interstitial O in amorphous InGaZnO4 (cooled at 3 K/ps), at a site where it rests at charge 0 as a peroxide ion, with O bonded to Ga at 2.06 Å, In at 2.37 Å, In at 2.44 Å, and O bonded to Ga at 1.86 Å, In at 2.44 Å / HISS (remark: a learned potential made the glass; not checked against measurements, and a related check on crystals missed; one site in one model; includes a lasting rearrangement of the glass) / transition level below conduction band (0/-2): 1.29 eV / transition level above valence band (0/-2): 2.21 eV